DFT results

ReW3TaHf (space group #160); r²SCAN; density 17.39 g/cm³; energy above competing phases 126 meV/atom; cohesive energy 7.75 eV/atom; states at Fermi level 0.56 per eV per atom
AlTi3N2 (space group P63/mmc); r²SCAN; density 4.64 g/cm³; energy above competing phases 15 meV/atom; cohesive energy 6.04 eV/atom; states at Fermi level 0.50 per eV per atom
Ti2O3F2 (space group #15); PBE0; formation energy -3.3 eV/atom
ordered ZnHf0.5Ti0.5N2 (space group #7), (012) surface plane; r²SCAN; surface energy 1.8 J/m2